According to HSE, Si-site P (P_Si) in zircon (ZrSiO4) has a spin magnetic moment in the +1 charge state of 0 Bohr magnetons and a spin magnetic moment in the -1 charge state of 0 Bohr magnetons. At the r²SCAN level, CsNb(PO4)2(001) [C2/m, No. 12] (top layer half a layer of Cs, then O) shows a calculated energy gap at the surface of 3.19 eV.